Simulation summary

C3H7CdNO6 [Pna2_1, No. 33] by r2SCAN + SOC => VB spin splitting 0.00 meV, CB spin splitting 0.00 meV
intermetallic Ba3Sr2InAl5 [P-6m2, No. 187] by r²SCAN => DOS at EF 0.60 per eV per atom
calcium cobalt germanide (CaCoGe3) [I4mm, No. 107] by r²SCAN => ρλ along the worst axis 22.7 ×10⁻¹⁶ Ω m²
Sc5ZrAl4 [P4/mmm] by r²SCAN => compression modulus 79 GPa